Simulation summary

titanium vanadium carbide TiVC in I4$_1$md, (110) surface plane, 6.4 Å thick film; vdW-DF-cx (remark: doubtful: it includes the strain energy of another functional's geometry); surface energy per unit area: 2.58 J m-2
Cs5CuSb2 in R-3m, (11-20) surface, 6.3 Å film; r²SCAN; surface energy per unit area: 0.18 J m-2
scandium titanium tin nitride Sc$_2$TiSnN in P4/mmm; HSE06; ΔH$_f$: -1.11 eV atom⁻¹
TiZrHfS6 in No. 156; r2SCAN+D3(BJ); length of lattice vector a: 3.582 Å; unit-cell edge length c: 17.39 Å
alpha-SrSiO3 in C2/c; BEEF-vdW (remark: doubtful: it includes the strain energy of another functional's geometry); ΔH$_f$: -3.10 eV atom⁻¹; vs experiment: formation enthalpy = -1633.9 kJ/mol (298 K)
intermetallic NbW$_4$Mo in C2/m; r²SCAN; atomic volume: 16.1 Å3/atom
intermetallic Zr$_2$Pt$_2$GaBi (110) in I-42d, 11.2 Å thick film; MS0 (remark: doubtful: it includes the strain energy of another functional's geometry); surface energy per unit area: 1.73 J m-2
1T-TiTe$_2$ in P-3m1, Ge$_{\mathrm{Te}}$, 1 out of 18; LDA (remark: doubtful: it includes the strain energy of another functional's geometry); substitution energy: 1.83 eV
intermetallic Ru$_2$CoNi$_2$Al$_3$ (11-20) in R3m, 4.1 Å thick film; r²SCAN; near-Fermi-level density of states (DOS, window half-width ≈ 0.2 eV): 0.557 states/eV per atom; spin polarisation in the vicinity of the Fermi level: -21.39 %; maximum local spin moment: 2.138 μ_B
ordered InSn$_{0.5}$Si$_{0.5}$O$_3$ in P31m; HSE06; median optical excitation energy: 9.678 eV; energy relative to the composition-weighted average of InSiO$_3$ and InSnO$_3$ in their P-31m forms: -17.45 meV per atom
PbSn4Se5 in C2/m; OFR2 (remark: doubtful: it includes the strain energy of another functional's geometry); ΔH$_f$: -0.46 eV atom⁻¹
CsICl$_6$ in R-3m, S$_{\mathrm{Cl}}$, 1 out of 24; r2SCAN+D4; total spin magnetic moment of the cell: 1 μ_B; maximum local spin moment: 0.717 μ_B
intermetallic Ir$_2$CoNi (100) in I-4m2, 7.2 Å thick film; HSE06; net magnetization: 0.93 μB/atom
intermetallic Ba$_2$LaAu in P4mm; PET-MAD-S 1.6 (machine-learned potential); minimum optical phonon frequency ω$_{min}$ at the Γ point (imaginary modes negative): 33.46 cm^-1
SnI2O6F2, Cl substituting for O (site 1 of 3) in a sheet, 1 in 18; HLE16 (remark: doubtful); conduction band minimum below the vacuum level: 7.08 eV
chalcopyrite CdGeAs$_2$, Ni$_{\mathrm{Cd}}$, 1 out of 8; optB88-vdW (remark: doubtful: the moment doesn't fit the electron count, so bands are partly filled on this k-mesh); total spin magnetic moment of the cell: 1.1 μ_B; maximum local spin moment: 0.482 μ_B